Calculations on a scandium substitutional in diamond cubic Si in Fd3̄m (charge 0, spin 1/2, about Cs symmetry, nucleus: Si with 4 Si at 2.32 to 2.36 Å, 2.32 Å from the atom with the most spin, mean of 2 alike) with hybrid DFT (HSE06) (remark: sensitive to the k-mesh) yield a net spin on the atom (in its Voronoi cell) of 0.015 electrons, a net s spin on the atom (in its PAW sphere) of -0.001 electrons and a net d spin on the atom (in its PAW sphere) of 0.004 electrons. Calculations on an iron atom occupying a silicon lattice site in 4H-SiC (4H polytype, charge +2, spin 1, on the hexagonal site of Si, about C3v symmetry, nucleus: C with 4 Si at 1.88 to 1.90 Å, 4.74 Å from the atom with the most spin, mean of 6 alike) with r2SCAN on HSE06 geometries (remark: may be spin-contaminated) yield a net spin on the atom (in its Voronoi cell) of -0.015 electrons.